Computed values

At the a mean-field microkinetic model on r2SCAN+rVV10//rev-vdW-DF2 (worse than guessing on published processes) level, thermal ALD of IrSi on Si-terminated IrSi(011) (axes b < a < c) from Ir(acac)(CO)2, then SiH4, then H2 (doses: 10 Pa for 2 s then 100 Pa for 10 s then 100 Pa for 10 s, with 5 s purges, acac: acetylacetonate) (remark: this model missed its lab check; growth from the precursor alone may be false; the precursor already loosens a ligand as it lands; the model has no sink for the precursor's carbon, so any that stays limits growth; saturation is unsure, as dense layers rebuild the surface; self-limited growth, off the film's composition, with solid SiO2 favoured) shows a net Ir growth per cycle (300 °C) of 1.0 atoms/nm² and a net Si growth per cycle (300 °C) of 1.7 atoms/nm².
At the optB88-vdW//rev-vdW-DF2 level, the reaction Ti(NH3)Br3* → TiBr3* + NH3* on N/Ti-terminated TiN(100) (remark: the same calculation in rev-vdW-DF2 missed its lab check) shows an activation barrier from the adsorbed reactant of 0.65 eV.
At the r2SCAN+rVV10//rev-vdW-DF2 level, the reaction TaCp(CO)2* → TaCp(CO)* + CO* on Si-terminated TaSi2(10-12) (remark: this method puts whole depositions too far uphill; the surface itself rearranges) shows a reaction energy (each species adsorbed separately) of -0.62 eV.
At the DD-PBE0 level, a substitutional chlorine impurity (Cl_O) in amorphous In-Ga-Zn-O of composition In:Ga:Zn = 4:1:1 (O site with Ga–O = 2.07 Å and In–O = 2.18, 2.19, 2.20 Å before defect formation, E<sub>F</sub> = E<sub>CBM</sub>, chemical potentials from ½Cl<sub>2</sub> and ½O<sub>2</sub>) (remark: a learned potential made the glass; not checked against measurements; one site in one model) shows a formation energy (charge +1) of 2.58 eV.